Formula  Symmetry  Case  Theory  Minimum phonon frequency over q-points commensurate with a small supercell at a shear strain of 17.5% (excluding acoustic modes at Γ, imaginary given as negative) [THz]
Al₃Sc  Pm3̄m  AuCu₃-type structure, shear strain on (110) in [11̄0], with all other stresses allowed to relax  r²SCAN  1.78